Calculated properties

Ta3W [Immm] / HSE06 / near-Fermi-level density of states (DOS, window half-width ≈ 0.2 eV): 0.737 states/eV per atom / mean Fermi speed: 5.831 10⁵ m/s
L12 FePt3, +0.8% biaxial strain in the (001) plane / PBEsol (remark: not the ground state) / D_calc: 18.44 g cm⁻³ / average nearest-neighbor distance: 2.725 Å / shortest bond length from Fe to its first coordination sphere: 2.725 Å / longest Fe–neighbour distance in the first coordination sphere: 2.749 Å / out-of-plane strain ε⊥ for the (001) orientation: -0.927 % [observed: unstrained FePt3 (isoferroplatinum, Pm-3m): density = 18.42 g/cm³ (calculated from X-ray cell)]
Pd3Al [Fm-3m] / PET-MAD-S 1.6 (machine-learned potential) / E_f: -0.59 eV per atom
BaTaRhO6 [P312] / LDA (remark: doubtful: it includes the strain energy of another functional's geometry) / E_f: -2.30 eV per atom
ZnHg2SSe2 [P3m1] / r2SCAN+D3(BJ) / near-Fermi-level density of states (DOS, window half-width ≈ 0.2 eV): 0.406 states/eV per atom
BaAl2HfO6 [R32] / r²SCAN / E_f: -3.14 eV per atom
ordered In0.6Al0.3Ga0.1P [Pm], -4.5% biaxial strain in the (100) plane / HSE06 / calculated VBM–CBM gap: 1.47 eV
Mg2Mo4NiRh5 [I4/mmm], -1% biaxial strain in the (001) plane / r²SCAN (remark: doubtful) / strain energy per atom: 3.308 meV atom⁻¹
TaAs [Pnma] / PBEsol (remark: doubtful: two programs disagree under PBEsol) / k at 589 nm: 2.210
WReS2Te2 [Cm], at 2 GPa / LDA / average volume per atom: 20.0 Å³/atom
Mg3SnSe4 [I-42m] / r²SCAN / direction-averaged hole mass mh (harmonic mean): 0.741 m_0
SiNi3Ge2 [P3m1] / PET-OMat-S (machine-learned potential) / C44: 21.52 GPa / Poisson's ratio νH in the Hill approximation: 0.425 / polycrystalline longitudinal sound velocity: 4.392 km s⁻¹ / aggregate shear-wave velocity VS: 1.589 km s⁻¹ / Debye temperature from elastic constants: 225.0 K
Nb7Cu [I4/mmm] / r²SCAN / average volume per atom: 17.3 Å³/atom
Fe3Mo [Pm-3n] / MS-B86bl (remark: doubtful) / E_f: 0.07 eV per atom
KUCuS3 [Cmcm], +1.5% uniaxial strain along [001], other dimensions held / r²SCAN / magnetic moment per atom: 0.33 μB/atom
hcp Pt / SCAN+rVV10 / near-Fermi-level density of states (DOS, window half-width ≈ 0.2 eV): 1.304 states/eV per atom
87R-SiC, +2.4% biaxial strain in the (0001) plane, other dimensions held / HSE06 / calculated Eg^dir: 4.052 eV / strain energy per atom: 22.47 meV atom⁻¹ / average in-plane stress (tensile positive): 13.85 GPa [observed: unstrained SiC (3C, F-43m): smallest direct gap = 5.8 eV (X5v-X1c critical point transition, assigned with band calculation, reflectivity)]
TiNbSb [I4/mmm] / r2SCAN+rVV10 (remark: doubtful: it includes the strain energy of another functional's geometry) / ΔE relative to I4mm: -65.48 meV atom⁻¹
Lu9ZnGa2 [Cmmm] / PBEsol / lowest q = 0 optical phonon frequency ν_opt (minus sign if imaginary): 60.52 cm-1
In3Ga4P3Sb4 [R3m], at 2 GPa / HSE06 (remark: doubtful: the run may have ended in a false, metastable or unconverged electronic or spin state) / calculated VBM–CBM gap: 0.00 eV
Mn2OsSi [F-43m], on the lattice of Mn2FeSi / PBEsol+DMFT / maximum dynamically screened moment of a d shell in the paramagnetic state: 2.223 μB / largest unscreened (instantaneous) d-shell local moment: 2.656 μB
SnGe5SeTe5 [Cm], +3% uniaxial strain along [001] / PBEsol0 (remark: doubtful: the cells may differ in a second way, such as a distortion that only some of them made, so their differences needn't come from the stated change) / calculated VBM–CBM gap: 1.26 eV
YLu3Cu4C4 [Pmm2] / PBEsol / total-energy difference E − E(ordered I-42m): -0.623 meV atom⁻¹
C2H8ZnN2O4Te2 [P2_1/c], at 8 GPa / rVV10 (remark: doubtful: the cell isn't fully relaxed) / average electron effective mass: 1.02 m_0
LuAsSb [P4/nmm] / SevenNet-0 (machine-learned potential) / E_f: -0.73 eV per atom
Ca2NbN3 [C2/c] / r²SCAN / average volume per atom: 15.7 Å³/atom
Mg2HgS2Te [Cmc21] / HSE06 / calculated VBM–CBM gap: 2.48 eV
Ba4IrO6 [R-3c] / LDA / calculated VBM–CBM gap: 0.00 eV
GaB3N3P [Amm2] / r²SCAN / average volume per atom: 12.9 Å³/atom
cubic KMnCl3, -3% biaxial strain in the (111) plane / PBEsol+U / maximum spin magnetic moment on a single atom: 4.530 μB / strain energy per atom: 8.303 meV atom⁻¹ / average in-plane stress (tensile positive): -1.821 GPa [observed: unstrained KMnCl3 (orthorhombic, Pnma): ordered moment = 3.78 μB (for Mn, 1.4 K)]
Ga3AlN3P [R3m], -1% biaxial strain in the (0001) plane / HSE06 / calculated VBM–CBM gap: 0.88 eV
SiCP2 [P2/m] / r²SCAN / average volume per atom: 13.8 Å³/atom